Calculated properties

At the r2SCAN with semicore states level, an O atom (bonded to 3 In and 1 Zn at 2.06 to 2.27 Å) in amorphous InGaZnO4 of low density (5.24 g/cm³) (defect-free, quenched sample 5) (remark: such values missed their lab check; a learned potential made the glass) shows a NQCC C_Q for ¹⁷O of 3.70 MHz.